Calculated properties

Within HSEsol, RhCo₂Cu₂Al [Imm2, #44] is found to have a computed bandgap of 0.00 eV.
Within DFT (PBEsol), thoreaulite (SnTa₂O₆) is found to have a computed minimum vertical band gap of 2.051 eV.
Ag₄Ga [I4̄2m, #121] was studied in DFT-LDA, where its D(E) averaged from about 0.2 eV below to about 0.2 eV above EF equals 0.426 states/eV per atom.
MgCd₂Zn₄Te₇ [R3m, #160] ((0001) plane strained biaxially by +0.75%) was studied in HSE06 hybrid DFT, where its computed bandgap equals 1.76 eV.
Mg4SSe3 [Amm2] was studied in DFT (PBEsol), where its hole effective mass mh* harmonically averaged over directions equals 0.535 m₀.
PbZn₂O₃ [Immm, #71] was studied in HSE06 hybrid DFT, where its formation enthalpy equals -1.19 eV/atom.
Within SevenNet-0 (machine-learned potential), VAl₂Fe [Cccm, #66] (remark: doubtful: it relaxed to a cell whose proportions differ from the given one's by over 8%) is found to have a mean atomic volume of 13.4 Å^3/atom.
Ba₂RuCoO₆ [C2/m, #12] (cell parameters taken from Sr₂RuCoO₆) was studied in DFT (PBEsol), where its D(E) averaged from about 0.2 eV below to about 0.2 eV above EF equals 0.790 states/eV per atom, its spin polarisation of the electronic states near the Fermi level equals 34.02 % and its highest spin moment of any atom equals 1.400 μ_B.
Within DFT (PBEsol), SrNi3O4 [Cmmm] is found to have a net magnetization of 0.21 μ_B/atom.
Cu₂CdSiS₃Te [Cm, #8] was studied in r2SCAN meta-GGA, where its mean atomic volume equals 21.1 Å^3/atom.
Sc4AlN5 [I4/m] was studied in LAK (remark: doubtful: it includes the strain energy of another functional's geometry), where its formation enthalpy equals -1.86 eV/atom.
Within DFT (PBEsol), Cs₂Ag₂ZrSe₄ [C222, #21] (ordered C222 structure with 50% unlike-atom pairs) is found to have a mean atomic volume of 29.7 Å^3/atom.